DFT results

## 4H-silicon carbide, gadolinium substituting for carbon (Gd_{C}), 4H crystal, defect of charge +2 and spin 2S = 1, Gd sitting off the k-type C lattice site
PBEsol (partly with r2SCAN force constants) + T-matrix results
remark: not checked against measurements; the defect's scattering is probably a little low; a charged defect's resonance can depend on the cell's size; leaves out scattering by the defect's spin or reorientation; from a small supercell, whose images affect the defect strongly; rough, as its distortion may be an artifact of one k-point
lowest resonant phonon-scattering frequency (sharp or broad, from the scattering phase shifts): 1.7 THz